Computed values

[ωB97M-V] gas-phase reaction Mo(NMe2)6 → MoH(NMe2)5 + MeN=CH2: modulus of the imaginary harmonic frequency of the transition structure = 312 1/cm, TS C-H bond distance (cleaving bond) = 1.618 Å, TS Mo-N bond distance (cleaving bond) = 2.695 Å, internuclear distance of the partially formed Mo-H bond in the activated complex = 1.675 Å
[r2SCAN] MgO (space group Fm-3m), in shear on (110) along [1-10], other stresses relaxed: energy increase ΔE relative to the unsheared crystal at 1.4% shear strain = 0.6 meV/atom, energy increase ΔE relative to the unsheared crystal at 3.5% shear strain = 3.9 meV/atom, energy increase ΔE relative to the unsheared crystal at 7% shear strain = 15.3 meV/atom, energy increase ΔE relative to the unsheared crystal at 10.5% shear strain = 33.3 meV/atom, energy increase ΔE relative to the unsheared crystal at 14% shear strain = 56.5 meV/atom
[RPBE//rev-vdW-DF2] reaction Pt(CH3)3(Cp)* → Pt(CH3)2(Cp)* + CH3* on Si-terminated PtSi(011) (axes b < a < c) (remark: the reactant is unbound in this method, so this means little): activation energy from the adsorbed reactant = 0.52 eV
[DD-RSH-CAM] bixbyite indium(III) oxide (space group Ia-3), N at the O position (N_O) (remark: this charge state isn't settled): nearest-neighbour distance dNN of N (neighbour: O), charge +3 = 1.24 Å, magnitude of the N displacement from its lattice site for defect charge +3 = 0.93 Å, nearest-neighbour distance dNN of N (neighbour: O), charge +2 = 1.37 Å, magnitude of the N displacement from its lattice site for defect charge +2 = 0.79 Å, nearest-neighbour distance dNN of N (neighbour: In), charge 0 = 2.14 Å, magnitude of the N displacement from its lattice site for defect charge 0 = 0.20 Å
[PBEsol] CaNiIn4 (space group Cmcm), r2SCAN structure, axes a < c < b: areal ballistic conductance for transport normal to the (111) plane = 0.523 ×10¹⁵ S/m²
[transition-state theory on rev-vdW-DF2//r2SCAN+rVV10] amorphous SiO2 with 4.1×10¹⁴ OH/cm², reaction O-H* + Ir(acac)3 → O-Ir(acac)2* + Hacac (Ir(acac)3 = tris(acetylacetonato)iridium) at a full inhibitor layer of (dimethylamino)trimethylsilane (bound by SiMe3(NMe2) + H* → SiC3H9* + C2H7N; 2.8 per nm²), surface cell area 1.45 nm², p = 10 Pa (remark: not checked against measurements; crowded by its periodic images; from a constrained structure, not a true saddle; one patch of a glass that a learned potential made; the slab has a lower form; with estimated vibrations): Arrhenius parameter Ea for the rate constant from the adsorbed state at 250 °C = 5.00 eV, common logarithm of the forward reaction rate coefficient (per second, from the adsorbed state) at 250 °C = -37.7
[r2SCAN+rVV10 on rescaled rev-vdW-DF2 geometries] C_Ti in TiSi2(131) (C54 phase, Si/Ti termination, site depth 0.6 Å), c > b > a cell setting, C does not stay on the site when relaxed (remark: the same calculation in rev-vdW-DF2 missed its lab check on pure metals; metastable, as a structure with a displaced host atom lies lower): ΔEf(C_Ti) vs. CH4(g) − 2 H2(g) and solid Ti = 5.18 eV, segregation energy E_seg with respect to the same type of site at a depth of 4.6 Å (negative if this site is favoured) = -1.48 eV
[HSE06] orthorhombic Re3B (space group Cmcm), at the r2SCAN equilibrium geometry, lattice constants ordered a < c < b: areal ballistic conductance for transport normal to the (001) plane = 0.831 ×10¹⁵ S/m², areal ballistic conductance for transport normal to the (100) plane = 0.908 ×10¹⁵ S/m², areal ballistic conductance for transport normal to the (010) plane = 0.523 ×10¹⁵ S/m², areal ballistic conductance for transport normal to the (110) plane = 0.887 ×10¹⁵ S/m², areal ballistic conductance for transport normal to the (101) plane = 0.922 ×10¹⁵ S/m², areal ballistic conductance for transport normal to the (011) plane = 0.762 ×10¹⁵ S/m²
[HSE06 on r2SCAN geometries] InGaZnO4 (R3m) containing 3.1×10²¹ cm⁻³ of Al_Zn defects (25% of Zn sites), crystal with separate Ga and Zn layers, neutral dopants in a periodic supercell, undoped r2SCAN lattice parameters, without SOC (remark: this method missed its lab check): m*e,opt = 0.616 m_e, bare plasma energy = 2.62 eV
[ωB97M-V/SMD//B3LYP-D4 with no outer waters] [B(C6H6O7)(OH)(H2O)] in aqueous solution, tetrahedral, singlet, ligand bound by 1 alcohol O and 1 carboxyl O, protonated at carboxyl O ×2; ligand, in any protonation state: citrate: intrinsic atomic orbital partial charge on boron = 0.93 e, intrinsic atomic orbital charge on the citrate ligand = -0.86 e, net IAO charge on coordinated hydroxide = -0.35 e, OH2 ligand group charge from intrinsic atomic orbital analysis = 0.28 e, IAO partial charge of the most positively charged hydrogen atom = 0.454 e
[r2SCAN+rVV10] Si(100)-(2×1):H with one H on each dimer atom, etch step (*Ge)2(*SiH)SiH + H2O2(g) → (*Ge)(*SiH)SiH(OH) + *Ge(OH) (H2O2 breaking the Si-Ge back bond; Ge in place of two of the site's Si neighbours), lateral cell area of 1.18 nm²: ΔZPE_ads (before reaction) = 0.04 eV, zero-point energy correction to the reaction energy, from separated reactants to product = 0.06 eV
[PBEsol] diamond (carbon), B diffusing interstitially, path: the lowest for long-range travel, charge +1 (remark: a rival form or path lies close; the same calculation in r2SCAN missed its lab check): volume of migration, defined as +∂Em/∂p = -1.5 Å3, minimum ∂Em/∂ε_biax over orientations, (001) plane, tensile strain positive = -27 meV/%, rate of change of the diffusion barrier with equibiaxial tensile strain in the (001) plane, highest value over orientations = 127 meV/%, minimum strain derivative of the migration barrier over orientations, uniaxial stress along [110] (tensile strain positive) = -196 meV/%, max. dE_m/dε over orientations (uniaxial stress ∥ [110], tensile ε > 0) = 169 meV/%